crystal  symmetry  case  functional  result
Nb2CSe2  P-3c1  -  r²SCAN+rVV10  magnetic moment 0.00 μB/atom
cubic Laves phase Co2Y  Fd-3m  (100) surface plane  DFT-r2SCAN  surface energy 1.55 J/m2
CaGe  I41/amd  -  DFT-r2SCAN  volume 24.8 Å³/atom
BeB12N2  R-3m  -  r²SCAN+rVV10  formation energy -0.50 eV/atom